Simulation summary

r²SCAN+rVV10 run on ZrAsTe in P4/nmm finished: volume = 22.3 Å³/atom
r²SCAN+U run on Cr2V5O8 in C2/m finished: volume = 10.4 Å³/atom